{"formula": "F4LuNa", "sg": "P-3, #147", "case": "temperature: 300", "xc": "Boltzmann equation in r2SCAN", "mean lattice thermal conductivity in r2SCAN at 300 K [W/(m K)]": 2.17, "lattice thermal conductivity in its worst direction at 300 K by the Boltzmann equation in r2SCAN [W/(m K)]": 2.13, "ratio of the best direction's lattice thermal conductivity to the worst's at 300 K by the Boltzmann equation in r2SCAN": 1.06, "mean width of the phonons, as a share of their frequency, in r2SCAN at 300 K [%]": 4.1}